PET-OMat-S (machine-learned potential) gives TaAl12 (#204) (remark: without LO-TO splitting) a top zone-centre optical mode of 336 cm⁻¹.

DFT (LDA) gives the Va_As^{0} defect (3-fold site) in a sheet of As2Se3 (30 atoms per supercell) (remark: doubtful) a total spin magnetic moment of the cell of 0.150 Bohr magnetons and a largest local magnetic moment (spin contribution) of 0.015 Bohr magnetons.

HSE06@PBE predicts that a 2D sheet of PAsO4 (#62) (3L) has an ionisation energy of 10.04 eV.

PBE+D3(BJ) gives the Li_i^{0} defect in Hf2Zr2SnS10 (#164) (pure-element reservoirs, 45-atom supercell) an E_form of -1.75 eV.

DFT-PBE predicts that Ga4As3N (#215) has an alloy formation enthalpy from the F-43m parent compounds GaN and GaAs of 200 meV atom⁻¹.

LAK gives the Va_Si^{0} defect (8-fold site) in C49-TiSi2 (30 atoms per supercell) an electronic density of states near the Fermi level (within about 0.4 eV) of 0.297 states/eV per atom.

PET-MAD-S 1.6 (machine-learned potential) gives Ag3Br2I (#139) a c44 of 3.41 GPa.

PET-MAD-S 1.6 (machine-learned potential) gives Se substituting for Te in Cs2TeI6 (Fm-3m) (1 in 4) a substitution energy of 1.12 eV.

DFT-PBEsol predicts that the Va_Nb^{0} defect in Nb2CSn MAX phase (#194) (32 atoms per supercell) has an electronic density of states near the Fermi level (within about 0.4 eV) of 0.519 states/eV per atom.

DFT-r2SCAN predicts that Al2AsSb (R3m) has a lattice parameter a of 4.191 Å and a lattice parameter c of 20.59 Å.

DFT-PBEsol predicts that the P_O defect (site 2 of 6) in β-Bi2Ti4O11 (dopant: P, 4.55%) (remark: doubtful) has a total spin magnetic moment of the cell of 1 Bohr magnetons and a largest local magnetic moment (spin contribution) of 0.285 Bohr magnetons.

optB88-vdW predicts that a sheet of WMoSe4 (C2/m) (1 layer) has an electron affinity χ of 3.84 eV.

r²SCAN0 predicts that the Cl_Se defect (site 3 of 4) in ordered Al0.5Ga0.5PSe4 (#5) (dopant: Cl, 12.5%) has a computed ε(lowest unoccupied) − ε(highest occupied) of 1.840 eV, a total spin magnetic moment of the cell of 1 Bohr magnetons and a largest local magnetic moment (spin contribution) of 0.192 Bohr magnetons.

DFT-PBE predicts that MgCd2Se3 (#156) has a lattice parameter a of 4.344 Å and a lattice parameter c of 21.18 Å.

r²SCAN+rVV10+SOC gives the Sb_Sn defect (site 2 of 2) in ordered Sn0.2Ge0.2Si0.6 (#160) (substituted fraction x = 1/6) (remark: doubtful: it includes the strain energy of another functional's geometry) a substitution energy of 0.69 eV.

PBEsol+D3(BJ) predicts that the Va_Se^{0} defect (site 3 of 5) in ordered Cd0.2Zn0.8Se (#8) (pure-element reservoirs, 30-atom supercell) (remark: doubtful: it includes the strain energy of another functional's geometry) has an E_form of 3.93 eV.

DFT (LDA) gives the (110) surface plane of ordered Hf0.5Ti0.5O2 (#141) (9.5 Å thick) (remark: doubtful: it includes the strain energy of another functional's geometry) a surface formation energy of 1.27 J/m².

DFT (LDA) predicts that NiPS4 (#12) has an electronic density of states near the Fermi level (within about 0.4 eV) of 0.497 states/eV per atom and a largest local magnetic moment (spin contribution) of 0.000 Bohr magnetons.

BLYP predicts that W substituting for Re in hexagonal ReB2 (P63/mmc) (1 in 8) has an electronic density of states near the Fermi level (within about 0.4 eV) of 0.237 states/eV per atom.

DFT-PBEsol predicts that the (010) surface plane of orthorhombic Cd2SnO4 (14.9 Å thick) has an ionisation energy of 5.92 eV.

DFT-PBE predicts that B substituting for Si (site 1 of 2) in HfSnSi2O8 (I-4m2) (12.5% B) has a lattice parameter a of 6.622 Å, a lattice parameter c of 5.995 Å, a ⟨d⟩ from the doped site to its 4 NNs of 1.497 Å and a relative variation of the volume per atom of -0.939 %.

r²SCAN+D3(BJ) gives 3R-MoS2 (R3m) a computed band gap of 1.01 eV.

DFT-PBE predicts that a neutral Nb-on-Ta antisite in TaNbN2 (Amm2) (under +3% of biaxial strain in the (11-20) plane, 32-atom cell) has an electronic density of states near the Fermi level (within about 0.4 eV) of 0.191 states/eV per atom.

DFT-PBE predicts that the Si_Al defect in ordered InGa0.5Al0.5O3 (#146) (substituted fraction x = 1/4) has a substitution energy of 2.09 eV.

DFT-PBE predicts that the (10-10) surface plane of CoNi2Si6 (#164) (13.2 Å thick) has a surface formation energy of 1.51 J/m².

DFT-PBE predicts that the B_i^{0} defect in WCo3 (#221) (pure-element reservoirs, 32-atom supercell) has an E_form of 0.07 eV.

revPBE+D3(BJ) gives Sb substituting for Te in Cd3Se2Te (P3m1) (1 in 4) (remark: doubtful: the moment doesn't fit the electron count, so bands are partly filled on this k-mesh) a total spin magnetic moment of the cell of 0.556 Bohr magnetons and a largest local magnetic moment (spin contribution) of 0.278 Bohr magnetons.

DFT (LDA) predicts that a 2D sheet of Ti2Te2P (#166) (3L) has a WF of 5.21 eV.

revPBE gives the (100) surface plane of Mn2HgS3 (#44) (6.1 Å thick) (remark: doubtful: it includes the strain energy of another functional's geometry) a surface formation energy of 0.42 J/m².

DFT (LDA) predicts that the Ga_Zn^{0} defect in InGaZnO4 (#160) (pure-element reservoirs, 28-atom supercell) has an E_form of -0.19 eV.

revTPSS gives the Va_Ti^{0} defect in Ti4H5 (#111) (hydrogen-rich, 36 atoms/cell) (remark: doubtful: it includes the strain energy of another functional's geometry) an E_form of 1.86 eV.

DFT-r2SCAN predicts that the (10-10) surface plane of PbCdSSe (#186) (3.6 Å thick) has an average nearest-neighbor distance of 2.610 Å, an extent of the slab's atomic coordinates along the surface normal of 1.322 Å and a shortest interatomic distance of 2.507 Å.